DFT results

elemental silicon-I, substitutional Cu dopant, charge 0, spin 1/2, about Cs symmetry, nucleus: Si with 4 Si at 2.36 to 2.37 Å, 4.46 Å from the atom with the most spin, mean of 2 alike
functional: PBEsol on HSE06 geometries
remark: not the lowest state that a search found; not HSE06's ground state; a mean over unlike nuclei or directions; may be spin-contaminated; sensitive to the k-mesh
N↑ − N↓ in the atom's Voronoi cell: 0.018 electrons

quartz (silicon(IV) oxide) (space group P3₂21, #154), F–F defect pair (F_O–F_O), charge +1, spin 1/2, about C1 symmetry, nucleus: F with 1 Si at 1.59 Å, part of the defect, 2.68 Å from the atom with the most spin
functional: r2SCAN on HSE06 geometries
remark: this charge is never the stable one
N↑ − N↓ in the atom's Voronoi cell: 0.109 electrons

monoclinic hafnium(IV) oxide, Ta atom occupying a Hf lattice site, charge -1, spin 1, about C1 symmetry, nucleus: Hf with 7 O at 2.04 to 2.26 Å, 3.39 Å from the atom with the most spin
functional: HSE
N↑ − N↓ in the atom's Voronoi cell: 0.018 electrons
d-orbital spin population in the atom's PAW sphere: 0.016 electrons

beta-trisilicon tetranitride, As atom occupying a Si lattice site, charge 0, spin 1/2, about Cs symmetry, nucleus: Si with 4 N at 1.68 to 1.73 Å, 3.02 Å from the atom with the most spin, mean of 2 alike
functional: r2SCAN on HSE06 geometries
remark: this charge is never the stable one
N↑ − N↓ in the atom's Voronoi cell: 0.022 electrons

4H-carborundum, O–O defect pair (O_C–O_C), 4H polytype, charge +1, spin 1/2, on the hexagonal site of C and the hexagonal site of C, about C1 symmetry, nucleus: Si with 3 C at 1.87 to 1.88 Å, with the most spin
functional: PBEsol on HSE06 geometries
remark: this charge is never the stable one
N↑ − N↓ in the atom's Voronoi cell: 0.320 electrons

diamond-cubic Ge (space group Fd-3m), vacancy of Ge next to a vacancy of Ge, at the measured lattice, charge -2, spin 1, about C2h symmetry, nucleus: Ge with 4 Ge at 2.45 to 2.52 Å, 2.52 Å from the atom with the most spin, mean of 4 alike
functional: PBEsol on HSE06 geometries
remark: the ground state is unsure; probably depends on the cell's size
N↑ − N↓ in the atom's Voronoi cell: 0.035 electrons

disilicon dinitride oxide (space group Cmc2₁, #36), Zn atom occupying a Si lattice site, charge +1, spin 3/2, about C1 symmetry, nucleus: Si with 1 O at 1.61 Å and 3 N at 1.70 to 1.74 Å, 1.74 Å from the atom with the most spin, mean of 3 alike
functional: PBEsol on HSE06 geometries
remark: not fully relaxed
N↑ − N↓ in the atom's Voronoi cell: 0.000 electrons

baddeleyite (zirconium(IV) oxide), H–N defect pair (Hᵢ–N_O), charge -1, spin 1/2, on the O site with 3 Zr at a mean 2.09 Å, about C1 symmetry, nucleus: Zr with 7 O at 2.09 to 2.27 Å, 3.3 Å from the atom with the most spin
functional: HSE
remark: this charge is never the stable one
N↑ − N↓ in the atom's Voronoi cell: 0.170 electrons
spin-up minus spin-down s occupation in the atom's PAW sphere: 0.013 electrons
l = 1 component of the spin population in the atom's PAW sphere: 0.001 electrons
d-orbital spin population in the atom's PAW sphere: 0.121 electrons
atomic f spin population ρf (PAW sphere): 0.001 electrons

c-diindium trioxide, H–N defect pair (Hᵢ–N_O), charge +1, spin 1/2, about C1 symmetry, nucleus: In with 5 O at 2.14 to 2.32 Å and 1 N at 2.15 Å, 2.15 Å from the atom with the most spin
functional: HSE
remark: this charge is never the stable one
N↑ − N↓ in the atom's Voronoi cell: -0.005 electrons
spin-up minus spin-down s occupation in the atom's PAW sphere: -0.008 electrons
l = 1 component of the spin population in the atom's PAW sphere: -0.006 electrons
d-orbital spin population in the atom's PAW sphere: 0.002 electrons

hafnium(IV) silicate (space group I4₁/amd, #141), H–vacancy defect pair (Hᵢ–V_O), charge -2, spin 1/2, about C1 symmetry, nucleus: Hf with 1 H at 2.02 Å and 7 O at 2.09 to 2.33 Å, 3.13 Å from the atom with the most spin
functional: r2SCAN on HSE06 geometries
N↑ − N↓ in the atom's Voronoi cell: 0.179 electrons

α-Al2O3 (space group R-3c), interstitial Fe, charge +1, spin 3/2, about Ci symmetry, nucleus: Fe with 6 O at 2.06 to 2.08 Å and 2 Al at 2.19 Å, part of the defect and with the most spin
functional: HSE
N↑ − N↓ in the atom's Voronoi cell: 2.779 electrons
spin-up minus spin-down s occupation in the atom's PAW sphere: 0.007 electrons
l = 1 component of the spin population in the atom's PAW sphere: 0.011 electrons
d-orbital spin population in the atom's PAW sphere: 2.758 electrons

zinc-blende GaP (space group F-43m), vacancy of Ga next to a vacancy of P, charge +1, spin 1/2, about Cs symmetry, nucleus: P with 4 Ga at 2.36 to 2.38 Å, 3.84 Å from the atom with the most spin
functional: PBEsol on HSE06 geometries
N↑ − N↓ in the atom's Voronoi cell: 0.041 electrons

zincblende Si₀.₅Ge₀.₅, vacancy–vacancy defect pair (V_Si–V_Ge), an ordered alloy, charge +1, spin 1/2, about Cs symmetry, nucleus: Si with 4 Ge at 2.39 to 2.42 Å, 3.94 Å from the atom with the most spin, mean of 2 alike
functional: r2SCAN on HSE06 geometries
N↑ − N↓ in the atom's Voronoi cell: 0.025 electrons